Simulation summary

Within ωB97M-V//ωB97X-D3(BJ), the gas-phase dissociative electron attachment e⁻ + SiH(NEt2) → Si(NEt2) + H⁻ (remark: not checked against measurements) is found to have a thermochemical reaction threshold ΔE(0 K) of 2.51 eV.

the reaction Ru(tmm)(CO)2* → Ru(tmm)(CO)* + CO* on Al-terminated RuAl(100) (tmm: trimethylenemethane) was studied in harmonic transition-state theory on r2SCAN+rVV10//rev-vdW-DF2 (remark: the same calculation in rev-vdW-DF2 missed its lab check on barriers; the barrier may be far too high, as the path may not begin at the reactant's lowest pose), where its log10 of the site-normalized backward rate constant in s⁻¹ at unit coverages, 300 °C equals 7.9.